DFT results

Task: estimate the r²SCAN+U result for MnP2O6 [C2/c].
Answer: dν/dP of the highest-wavenumber mode 6.0 cm-1/GPa, −d ln ω_max/d ln V 0.25 and bulk modulus 55 GPa

Q: What does r2SCAN give for RuP2O7 [P-1]?
A: The dν/dP of the highest-wavenumber mode is 3.9 cm-1/GPa, the −d ln ω_max/d ln V is 0.18 and the bulk modulus is 56 GPa.

Q: What does r2SCAN give for monoclinic NiP2?
A: The dν/dP of the highest-wavenumber mode is 4.6 cm-1/GPa, the −d ln ω_max/d ln V is 0.99, the lowest mode gamma of vibrations at 50 cm-1 or higher is -1.27 and the bulk modulus is 101 GPa.

Q: What does r2SCAN give for CdGaAsS [R3m]?
A: The dν/dP of the highest-wavenumber mode is 7.4 cm-1/GPa, the −d ln ω_max/d ln V is 1.55, the lowest mode gamma of vibrations at 50 cm-1 or higher is -1.4 and the bulk modulus is 66 GPa.

Task: estimate the r2SCAN result for La2SnO2 [I4/mmm].
Answer: dν/dP of the highest-wavenumber mode 7.1 cm-1/GPa, −d ln ω_max/d ln V 0.90, lowest mode gamma of vibrations at 50 cm-1 or higher 0.59 and bulk modulus 57 GPa

Q: What does r2SCAN give for Ruddlesden–Popper Sr3Ru2O7 [I4/mmm]?
A: The dν/dP of the highest-wavenumber mode is 5.2 cm-1/GPa, the −d ln ω_max/d ln V is 1.34, the lowest mode gamma of vibrations at 50 cm-1 or higher is 0.55 and the bulk modulus is 157 GPa.

Q: What does r2SCAN give for Mg2(BO3)F [Pnma]?
A: The dν/dP of the highest-wavenumber mode is 6.0 cm-1/GPa, the −d ln ω_max/d ln V is 0.55, the lowest mode gamma of vibrations at 50 cm-1 or higher is -1.4 and the bulk modulus is 130 GPa.

Q: What does r²SCAN+rVV10 give for β-AuSe?
A: The dν/dP of the highest-wavenumber mode is -0.8 cm-1/GPa, the −d ln ω_max/d ln V is -0.09, the lowest mode gamma of vibrations at 50 cm-1 or higher is -0.8 and the bulk modulus is 26 GPa.